When CH2CCHCCH adsorbate on Al/Cu-terminated η2-CuAl(001) slab (axes b < c < a) is calculated with rev-vdW-DF2, the ΔZPE_ads is 0.05 eV, the net adsorbate charge (Bader partitioning of the electron density) is -2.63 e, the ΔΦ (after minus before adsorption) at one adsorbate per 1.23 nm² is 0.37 eV and the highest-frequency harmonic mode of the adsorbate is 2957 cm^-1. When CH3OH on the Al/Ru-terminated (110) surface of RuAl is calculated with rev-vdW-DF2, the ΔZPE_ads is 0.05 eV, the net adsorbate charge (Bader partitioning of the electron density) is 0.02 e, the ΔΦ (after minus before adsorption) at one adsorbate per 1.01 nm² is -0.74 eV and the highest-frequency harmonic mode of the adsorbate is 3591 cm^-1. We ran rev-vdW-DF2 on SiCl3OCH3 adsorbate on the Si-terminated (021) surface of ZrSi2 (axis setting c < a < b) (remark: an adsorbed state has a lower form, perhaps behind a barrier) and found that its ΔZPE_ads is 0.02 eV, its net adsorbate charge (Bader partitioning of the electron density) is -0.06 e, its ΔΦ (after minus before adsorption) at one adsorbate per 0.92 nm² is -0.28 eV and its highest-frequency harmonic mode of the adsorbate is 3030 cm^-1. We ran rev-vdW-DF2 on CH4 adsorbed on the Al-terminated NiAl(100) surface and found that its ΔZPE_ads is 0.02 eV, its net adsorbate charge (Bader partitioning of the electron density) is -0.04 e, its ΔΦ (after minus before adsorption) at one adsorbate per 1.0 nm² is -0.05 eV and its highest-frequency harmonic mode of the adsorbate is 3054 cm^-1.